Computed values

With PET-OMAD-S (machine-learned potential), we obtain for Ge4S3Te in R3m (remark: without LO-TO splitting) a top optical phonon of 313 cm⁻¹.
With DFT (PBEsol), we obtain for rhombohedral WNa₃O₃F₃ in R3, #146 an energy of formation of -2.52 eV per atom.
Calculations on monoclinic K₂N₂Cl in C2/m, #12 with vdW-DF3-opt2 yield a density of states within about 0.4 eV of the Fermi level of 0.482 states/eV per atom.
With HSE06 hybrid DFT, we obtain for rhombohedral ZnMgS₂ in R3m, #160 (remark: doubtful: it includes the strain energy of another functional's geometry) an energy of formation of -1.23 eV per atom.
With rVV10, we obtain for TaTiCo in Ima2 a density of states within about 0.4 eV of the Fermi level of 1.268 states/eV per atom and an energy of mixing from Ta2Co and Ti2Co in the I4/mcm structure of 15.61 meV/atom.
Calculations on tetragonal PtMo₃GeSi₃ in P4mm, #99 with r²SCAN+SOC yield a density of states within about 0.2 eV of the Fermi level of 0.677 states/eV per atom.
Calculations on Mg4HgTe5 in R3m with r2SCAN meta-GGA yield a mean electron mass of 0.14 electron masses.
Calculations on cubic ZnGaYLa in F4̄3m, #216 with r2SCAN meta-GGA yield an electron-phonon coupling constant λ of 0.489 and an electrons' mean free path at 300 K of 5.071 nm.